Rb2ZnO2 [Ibam] by r²SCAN → theoretical lowest direct bandgap 2.616 eV
LaLu3S4F4 [Imm2] by DD-PBE0+SOC → theoretical lowest direct bandgap 3.475 eV